With SevenNet-l3i5 (machine-learned potential), we obtain for a C dopant on a N site in hexagonal Ti<sub>3</sub>GaN<sub>2</sub> (#194) (1 in 16) a substitution energy of 1.94 eV.
With GGA-PBEsol, we obtain for an In dopant on a Ga site (12-fold site) in cubic Y<sub>4</sub>PtGa<sub>12</sub> (#229) (1 in 24) a substitution energy of 0.54 eV.
With r²SCAN, we obtain for Zr substituting for Hf (site 1 of 3) in Hf3SnO8 (P2) (1 in 6) (remark: doubtful) a substitution energy of 0.21 eV.
With PET-OMat-S (machine-learned potential), we obtain for a Br dopant on a B site in tetragonal Nb<sub>3</sub>B<sub>2</sub> (#127) (1 in 12) a substitution energy of 4.32 eV.
Calculations on a N dopant on an O site (next to 1 V) in orthorhombic CaV<sub>2</sub>O<sub>5</sub> (#59) (1 in 20) with r²SCAN (remark: not the ground state) yield a substitution energy of 3.27 eV.
Calculations on a W dopant on a Ti site in L12 TiPd<sub>3</sub> (#221) (1 in 8) with r²SCAN yield a substitution energy of 3.58 eV.
With PET-OMat-S (machine-learned potential), we obtain for a Ga dopant on an Al site (site 4 of 4) in monoclinic Mo<sub>3</sub>Al<sub>8</sub> (#12) (1 in 24) a substitution energy of 0.24 eV.
With HSE, we obtain for a Sn dopant on a Si site (site 3 of 6) in trigonal GeSi<sub>3</sub> (#156) (1 in 24) (remark: doubtful: it includes the strain energy of another functional's geometry) a substitution energy of 0.60 eV.
Calculations on a P dopant on a Se site (next to 4 Rh) in tetragonal MnRh<sub>5</sub>Se<sub>8</sub> (#119) (1 in 16) with GGA-PBEsol yield a substitution energy of -0.07 eV.
Calculations on O substituting for N (site 4 of 4) in Ta7NbN8 (C2) (1 in 24) with GGA-PBEsol yield a substitution energy of -0.53 eV.
Calculations on Sn substituting for Bi (site 2 of 2) in SrBiO3 (C2/c) (1 in 8) with HSE (remark: doubtful: it includes the strain energy of another functional's geometry) yield a substitution energy of -1.26 eV.
Calculations on an As dopant on a P site (site 2 of 2) in rhombohedral B<sub>2</sub>PSb (#160) (1 in 18) with DFT-LDA (remark: doubtful: it includes the strain energy of another functional's geometry) yield a substitution energy of 0.43 eV.
With r2SCAN+SOC, we obtain for a Bi dopant on a Sn site (site 1 of 3) in orthorhombic Ba<sub>2</sub>MgAg<sub>3</sub>Sn<sub>4</sub> (#21) (1 in 12) a substitution energy of -0.01 eV.
Calculations on a Nb dopant on a Zr site in orthorhombic HfZr<sub>2</sub>TiSi<sub>8</sub> (#38) (1 in 8) with TM (remark: doubtful: it includes the strain energy of another functional's geometry) yield a substitution energy of 0.78 eV.
Calculations on Hg substituting for Zn in La2Ir4ZnGe3 (P-4m2) (1 in 4) with GGA-PBEsol yield a substitution energy of 1.12 eV.
Calculations on a W dopant on a Ce site in ceria (CeO<sub>2</sub>) (1 in 16) with r²SCAN yield a substitution energy of 6.54 eV.
Calculations on Ga substituting for Si in SrAg2SiTe4 (I222) (1 in 4) with vdW-DF3-opt2 (remark: doubtful: it includes the strain energy of another functional's geometry) yield a substitution energy of -0.78 eV.
With GGA-PBEsol, we obtain for a Na dopant on a Li site in monoclinic lithium indium diphosphate (#4) (1 in 6) (remark: doubtful: the cell isn't fully relaxed) a substitution energy of 0.33 eV.
With HSE, we obtain for a Sn dopant on a Mo site in layered hexagonal MgMoN<sub>2</sub> (1 in 8) (remark: doubtful: it includes the strain energy of another functional's geometry) a substitution energy of 6.82 eV.
With DFT-LDA, we obtain for Ge substituting for P in Al5PSb4 (Cm) (1 in 5) (remark: doubtful: it includes the strain energy of another functional's geometry) a substitution energy of 1.39 eV.
With rMS-RPBEl, we obtain for an In dopant on a Pd site in merenskyite (palladium ditelluride) (1 in 9) (remark: doubtful: it includes the strain energy of another functional's geometry) a substitution energy of 1.25 eV.
Calculations on Cr substituting for Ru in CsCl-type RuSi (Pm-3m) (1 in 16) with MACE-MPA-0 (machine-learned potential) yield a substitution energy of 1.27 eV.
Calculations on a C dopant on a N site (5-fold site) in hexagonal magnesium nitride (#194) (1 in 28) with GGA-PBEsol yield a substitution energy of 4.57 eV.
With PET-OMat-S (machine-learned potential), we obtain for an Au dopant on a Pd site (site 2 of 3) in monoclinic Hf<sub>4</sub>RhPd<sub>3</sub> (#6) (1 in 12) a substitution energy of 0.34 eV.